{"compound": "single Mo adatom on Si(100)-(2×1), with one OH and one H on each dimer, and every OH on the same side of the row", "system": "surface reactions not excluded", "method": "rev-vdW-DF2", "remark": "the same calculation in r2SCAN+rVV10 missed its lab check; may include a change of the surface itself; an atom lies within the surface; it reacts with the surface, and a lower structure may well be missing", "adatom adsorption energy vs. free atom, sign chosen so that positive means bound [eV]": 4.33}
{"compound": "single Pd adatom on hydroxylated monoclinic HfO2(-111), with 2.3 terminal OH and 2.3 bridging OH per nm²", "system": "prior to any reaction with the substrate", "method": "GGA-PBEsol", "remark": "the same calculation in r2SCAN+rVV10 missed its lab check", "adatom adsorption energy vs. free atom, sign chosen so that positive means bound [eV]": 2.68}
{"compound": "isolated Pd adatom on Al(111)", "system": "prior to any reaction with the substrate", "method": "GGA-PBEsol", "remark": "the same calculation in r2SCAN+rVV10 missed its lab check", "adatom adsorption energy vs. free atom, sign chosen so that positive means bound [eV]": 4.67}
{"compound": "Au_1 on clean InP(110)", "system": "prior to any reaction with the substrate", "method": "r2SCAN+rVV10", "remark": "this method missed its lab check", "adatom adsorption energy vs. free atom, sign chosen so that positive means bound [eV]": 2.62}
{"compound": "single Mn_ad on clean NiSi(010) (standard Pnma setting, b shorter than a and c)", "system": "surface reactions not excluded", "method": "RPBE", "remark": "the same calculation in r2SCAN+rVV10 missed its lab check; it reacts with the surface, and a lower structure may well be missing; the thin slab distorts; the surface is metastable, as it has a lower form", "adatom adsorption energy vs. free atom, sign chosen so that positive means bound [eV]": 3.41}
{"compound": "isolated Mn adatom on clean wurtzite ZnO(101̄0)", "system": "prior to any reaction with the substrate", "method": "r2SCAN+rVV10", "remark": "this method missed its lab check; the intact adatom is only metastable", "adatom adsorption energy vs. free atom, sign chosen so that positive means bound [eV]": 2.39}
{"compound": "Zn adatom on θ-TaN(0001) with 1 ML NH at the next N sites", "system": "prior to any reaction with the substrate", "method": "r2SCAN+rVV10", "remark": "this method missed its lab check; the program warned about an electronic state; the slab's magnetism may be an artefact; an idealized termination", "adatom adsorption energy vs. free atom, sign chosen so that positive means bound [eV]": 0.20}
{"compound": "single Pd adatom on low-cristobalite SiO₂(101) with 4.9 F per nm²", "system": "prior to any reaction with the substrate", "method": "r2SCAN+rVV10", "remark": "this method missed its lab check; an atom lies within the surface", "adatom adsorption energy vs. free atom, sign chosen so that positive means bound [eV]": 0.97}
{"compound": "one Re adatom on unpassivated Ge(100) with buckled Ge–Ge dimers in a p(2×2) arrangement", "system": "surface reactions not excluded", "method": "r2SCAN+rVV10", "remark": "this method missed its lab check; an atom lies within the surface; it reacts with the surface, and a lower structure may well be missing", "adatom adsorption energy vs. free atom, sign chosen so that positive means bound [eV]": 6.31}
{"compound": "single Ti adatom on bare rutile TiO2(110)", "system": "prior to any reaction with the substrate", "method": "GGA-PBEsol", "remark": "the same calculation in r2SCAN+rVV10 missed its lab check; the intact adatom is only metastable; depends on the slab's thickness", "adatom adsorption energy vs. free atom, sign chosen so that positive means bound [eV]": 6.17}
{"compound": "isolated Mg adatom on Ru(0001)", "system": "prior to any reaction with the substrate", "method": "GGA-PBEsol", "remark": "the same calculation in r2SCAN+rVV10 missed its lab check", "adatom adsorption energy vs. free atom, sign chosen so that positive means bound [eV]": 2.60}
{"compound": "atomic Nb on a single SnS₂ sheet (1T polytype, isolated adatom)", "system": "surface reactions not excluded", "method": "r2SCAN+rVV10", "remark": "this method missed its lab check; it reacts with the surface, and a lower structure may well be missing", "adatom adsorption energy vs. free atom, sign chosen so that positive means bound [eV]": 5.77}